DFT results

rhombohedral LaY2ScSe6 (space group R3, rhombohedral); r2SCAN+rVV10; distance to the next valence band 0.04 eV
hexagonal Mg14InBi (space group P-6m2, hexagonal); r2SCAN; width of hyperbolic range 0.00 eV; mean interband ε2 from 800 to 2500 nm 80
monoclinic Y5Se2S5 (space group C2/m, monoclinic); r2SCAN; plasma frequency 2.10 eV; rms Fermi velocity 5.74 ×10⁵ m/s; resistivity times mean free path 66.2 ×10⁻¹⁶ Ω m²; lowest plasma frequency 0.84 eV; highest plasma frequency 3.27 eV; resistivity times mean free path along best axis 28.1 ×10⁻¹⁶ Ω m²
tetragonal Na3ZnH5 (space group I4/mcm, tetragonal); HSE06; theoretical band gap 4.5 eV
monoclinic Ni3GaSn5 (space group C2/m, monoclinic); r2SCAN; formation energy -0.1 eV/atom
triclinic Tm2(C2O4)3·6H2O (space group P-1, triclinic); r2SCAN+rVV10; electrons per atom (filled shells, Tm 5d) 1.2; band centre from the valence band top (filled shells, Tm 5d) -4.00 eV; electrons per atom (filled shells, H 1s) 0.4; band centre from the valence band top (filled shells, H 1s) -6.86 eV; electrons per atom (filled shells, C 2p) 1.9; band centre from the valence band top (filled shells, C 2p) -6.25 eV
monoclinic Cs6Fe2O5 (space group Cm, monoclinic); r2SCAN+U+rVV10; mean Bader charge (Cs) 0.77 e; mean Bader charge (Fe) 1.14 e; mean Bader charge (O) -1.38 e
orthorhombic NbV2Mo (space group Pmma, orthorhombic); r2SCAN; mean Bader basin volume (Nb) 15.8 Å³; mean Bader basin volume (V) 13.1 Å³; mean Bader basin volume (Mo) 18.2 Å³
K2Mn3Br2Cl6 (space group R-3m); r2SCAN+U+rVV10; magnetic moment 0.0 μB/atom
tetragonal CaMg3In4 (space group P4/mmm, tetragonal); r2SCAN; absorption of a small sphere in water (400 to 700 nm) 13 μm²/μm³; absorption of a small sphere in water (700 to 1350 nm) 1.5 μm²/μm³
monoclinic CdP4 (space group P21/c, monoclinic); HSE06; theoretical least direct gap 1.20 eV; theoretical band gap with spin-orbit coupling 1.02 eV [measured: band gap = 1.15 eV (monoclinic, polycrystal, thermal gap from electrical measurements, resistivity and Hall constant)]
monoclinic MgGa2Cl6 (space group C2/c, monoclinic); r2SCAN+rVV10; formation energy -1.5 eV/atom
YSe3O9 (space group Cc); HSE06; theoretical least direct gap 2.11 eV
monoclinic NaNbO2F2 (space group P21/c, monoclinic); r2SCAN; nearest neighbours (Nb–O) 1.82 Å; nearest neighbours (Nb–F) 2.01 Å; nearest neighbours (Na–F) 2.24 Å
EuZn2P2 (space group P-3m1); r2SCAN; electrons per atom (filled shells, Eu 5d) 1.7; electrons per atom (filled shells, Eu 4f) 6.9; band centre from the Fermi level (filled shells, Eu 4f) -0.37 eV; electrons per atom (filled shells, Zn 3d) 10; band centre from the Fermi level (filled shells, Zn 3d) -8.15 eV; electrons per atom (filled shells, P 3p) 4.4
cubic K2Sn2S3 (space group I213, cubic); r2SCAN+rVV10; mean Bader charge (K) 0.82 e; mean Bader charge (Sn) 0.94 e; mean Bader charge (S) -1.17 e